Task: estimate the DFT-r2SCAN result for Rh diffusing by the vacancy mechanism in RuTi (Pm-3m) (from substitutional Rh on the Ti sublattice plus an Ti vacancy, the most stable pair having Rh on an Ru site) (remark: not checked against measurements; an upper bound; activation energies built on it missed their lab check).
Answer: Em (3D) 2.59 eV and highest saddle-point energy for solute jumps, relative to the most stable solute–vacancy pair 1.21 eV

Task: estimate the ωB97X-D3(BJ) result for an intermediate in the gas-phase ligand-exchange reaction IrCl3 + AlI3 → IrCl2I + AlClI2 (S = 1, with both the original and the newly formed bonds).
Answer: Ir–Cl distance (bond broken in the reaction) 2.48 Å, Ir–Cl Mayer BO (bond cleaved in the reaction) 0.36, Al–I distance (bond broken in the reaction) 2.56 Å, Al–I Mayer BO (bond cleaved in the reaction) 0.86, Ir-I bond distance (bond that forms during the reaction) 2.66 Å and Ir-I Mayer bond order (bond formed by the reaction) 0.57